Computed values

DFT (LDA) gives the (112̄0) CGeSi₂ surface (space group P3m1, #156) (8.5 Å film) a density of states within about 0.2 eV of the Fermi energy of 0.183 states/eV per atom.

DFT (LDA) gives the (10-11) surface of GeSb2Se4 (space group R-3m) (10.6 Å film) (remark: doubtful) a density of states within about 0.2 eV of the Fermi energy of 0.421 states/eV per atom.

DFT (LDA) gives Z-phase CrNNb a density of states within about 0.2 eV of the Fermi energy of 0.384 states/eV per atom.

DFT (PBE) gives the (110) AlNi₂Sb surface (space group Pmm2, #25) (7.2 Å film) a density of states within about 0.2 eV of the Fermi energy of 0.491 states/eV per atom.

DFT (PBEsol) gives the (001) B₁₂Zr surface (space group Fm3̄m, #225) (11.1 Å film) a density of states within about 0.2 eV of the Fermi energy of 0.165 states/eV per atom.

DFT (PBEsol) gives the (010) O₄RuW surface (space group Cmmm, #65) (6.8 Å film) a density of states within about 0.2 eV of the Fermi energy of 0.541 states/eV per atom.

DFT (PBE) gives the (0001) Li₅Sn₂ surface (space group R3̄m, #166) (13.2 Å film) a density of states within about 0.2 eV of the Fermi energy of 0.505 states/eV per atom.

DFT (PBE) gives Heusler Cu₂InSc a density of states within about 0.2 eV of the Fermi energy of 0.361 states/eV per atom and a mean Fermi velocity ⟨vF⟩ of 5.981 10⁵ m/s.

r²SCAN+rVV10 predicts that a nanosheet of brucite-type CoH₂O₂ (1 layer) (remark: doubtful: the average over energy may be far from the value at the Fermi level itself, and can even change the other way) has a density of states within about 0.2 eV of the Fermi energy of 0.960 states/eV per atom.

DFT (PBEsol) gives the (100) CoNiSi₄ surface (space group P4/nmm, #129) (3.8 Å film) a density of states within about 0.2 eV of the Fermi energy of 0.510 states/eV per atom.

RPBE predicts that WC-type MoP has a density of states within about 0.2 eV of the Fermi energy of 0.404 states/eV per atom and a mean Fermi velocity ⟨vF⟩ of 6.029 10⁵ m/s.

DFT (PBEsol) predicts that the (010) NbSi₄Ti surface (space group Amm2, #38) (3.5 Å film) has a density of states within about 0.2 eV of the Fermi energy of 0.965 states/eV per atom.